{"compound": "amorphous In-Zn oxide (In:Zn = 1:2)", "system": "Zn atom (bonded to 4 O; 3.45 Å from the defect) at an O vacancy holding one H (charge +1; as H on metal; the missing O was bonded to 3 In and 2 Zn; nearest metals Zn at 1.9 Å, In at 2.1 Å, In at 2.5 Å, In at 2.7 Å and Zn at 2.7 Å)", "method": "HSE06 on r2SCAN geometries", "remark": "such values missed their lab check; a learned potential made the glass", "zinc-67 quadrupolar coupling C_Q [MHz]": 22.9}
{"compound": "amorphous GaZnO_x (Ga/Zn = 1/2)", "system": "Zn atom (bonded to 4 O; 2.96 Å from the defect) at an O vacancy with one H 3.9 Å away (charge -1; as H on metal; the missing O was bonded to 1 Ga and 3 Zn; the metals nearest to the vacant site are Zn at 1.5 Å, Zn at 1.6 Å, Zn at 1.8 Å, Zn at 2.0 Å and Zn at 3.3 Å)", "method": "r²SCAN", "remark": "such values missed their lab check; a learned potential made the glass; metals trap two of the electrons, and in HSE06 such forms are almost never as stable as charge +1", "zinc-67 quadrupolar coupling C_Q [MHz]": 20.6, "quadrupolar asymmetry parameter η_Q": 0.84}
{"compound": "amorphous InZnO_x (In/Zn = 1/5)", "system": "Zn atom (bonded to 4 O; 2.62 Å from the defect) at interstitial H (charge +1; as a hydroxyl; nearest metals Zn at 2.4 Å, Zn at 2.5 Å, Zn at 2.5 Å, Zn at 2.6 Å and In at 2.7 Å)", "method": "r²SCAN", "remark": "such values missed their lab check; a learned potential made the glass", "zinc-67 quadrupolar coupling C_Q [MHz]": 30.3, "quadrupolar asymmetry parameter η_Q": 0.69}
{"compound": "amorphous GaZnO_x (Ga/Zn = 1/5)", "system": "Zn atom (bonded to 4 O; 3.90 Å from the defect) at interstitial H (charge -1; as H on metal; nearest metals Zn at 1.7 Å, Zn at 1.8 Å, Zn at 2.8 Å, Zn at 3.3 Å and Zn at 3.4 Å)", "method": "r²SCAN", "remark": "such values missed their lab check; a learned potential made the glass; usually not the lowest form at this charge", "zinc-67 quadrupolar coupling C_Q [MHz]": -25.1, "quadrupolar asymmetry parameter η_Q": 0.89}
{"compound": "amorphous GaZnO_x (Ga/Zn = 1/1)", "system": "Zn atom (bonded to 5 O; 3.53 Å from the defect) at interstitial H (charge -1; as H on metal; nearest metals Zn at 1.6 Å, Zn at 1.8 Å, Ga at 3.1 Å, Ga at 3.2 Å and Zn at 3.3 Å)", "method": "HSE06 on r2SCAN geometries", "remark": "such values missed their lab check; a learned potential made the glass; usually not the lowest form at this charge", "zinc-67 quadrupolar coupling C_Q [MHz]": 17.5}
{"compound": "non-crystalline In–Ga–Zn oxide with [In]:[Ga]:[Zn] = 1:3:6", "system": "Zn atom (bonded to 4 O at 1.94 to 2.04 Å), pristine structure from quench run 7", "method": "r²SCAN", "remark": "such values missed their lab check; a learned potential made the glass", "zinc-67 quadrupolar coupling C_Q [MHz]": 22.4, "quadrupolar asymmetry parameter η_Q": 0.72}